compound & space group & case & measured & functional & remark & result \\
\hline
CsNdS2 & P63/mmc & - & - & r²SCAN+rVV10 & - & mean atomic volume 31 Å³/atom \\
RuNi$_{3}$Si$_{4}$ & Pm & (010) slab, no spin & - & r2SCAN & - & surface formation energy 2.0 J m-2 \\
Ce$_{2}$Ba$_{2}$O$_{5}$ & Pbam & (010) slab & - & r2SCAN & on (010), next to Ba, Ce and O & kinetic barrier to dissociative adsorption of H$_{2}$ gas with the r2SCAN meta-GGA 0.37 eV; r2SCAN energy of H$_{2}$ fragments coadsorbed on neighboring sites 0.20 eV; r2SCAN saddle-point energy for H$_{2}$ dissociation 0.37 eV \\
ordered Rb$_{0.5}$Na$_{2.5}$As & P3m1 & - & - & r²SCAN+rVV10 & - & mean atomic volume 28 Å³/atom \\
Hf$_{3}$CN$_{2}$ & Immm & (010) slab & - & the study of adsorption in HSE06 (starting from r²SCAN's structures) & - & hybrid-DFT (HSE06) adsorption energy for *H -0.31 eV; hybrid-DFT (HSE06) adsorption energy for *N 0.03 eV; difference in adsorption energies (H minus N) at the HSE06 level -0.34 eV \\
RbZnCl3 & P21 & - & - & r2SCAN & - & ΔH$_{f}$ -1.8 eV atom⁻¹ \\
IrNiSi$_{2}$ & Pmc2$_{1}$ & - & - & r2SCAN & - & ΔH$_{f}$ -0.6 eV atom⁻¹ \\
WMn$_{3}$O$_{6}$ & R$\bar{3}$ & - & - & r²SCAN+U+rVV10 & - & modulus of rigidity 49 GPa; Young's modulus (Y) 131 GPa \\
Pt$_{5}$Te$_{4}$ & P2$_{1}$/c & - & - & LDA & - & ΔH$_{f}$ -0.3 eV atom⁻¹ \\
2H-CuScO2 & P63/mmc & - & CuScO2 (phase not stated): optical gap 3.3 eV & an optimally tuned hybrid with spin-orbit coupling & - & computed bandgap 4.2 eV \\
gallium monoxide & Imm2 & (001) slab & - & r2SCAN & may be polar & surface formation energy 1.1 J m-2 \\
C54 titanium disilicide & - & dilute Ni solute & - & r2SCAN & - & ΔH$_{sol}$(Ni on Si site) 1.19 eV; enthalpy of solution of Ni substituting for Si at the solubility limit 2.30 eV; relaxation volume of Ni on the Si site 0.6 Å3; E$_{b}$(Ni_Si–vacancy) 0.47 eV \\
GaCdCuS$_{3}$ & Cm & - & - & r²SCAN+rVV10 & - & mean atomic volume 20 Å³/atom \\
alpha-gallium oxide & R$\bar{3}$c & - & - & a search for surface states (r²SCAN) & - & computed extension of empty surface states into the gap from the conduction band edge 0.00 eV; computed in-gap extent of occupied surface states above the bulk VBM 0.01 eV; computed energy range of the band gap covered by surface states 0.01 eV \\
Ti2Ni3Ge & P63/mmc & - & - & r²SCAN, from the Fermi surface & - & mean plasma frequency 3.10 eV \\
Zr5AlSb3 & P63/mcm & (10-10) surface & - & r2SCAN & - & surface formation energy 1.2 J m-2 \\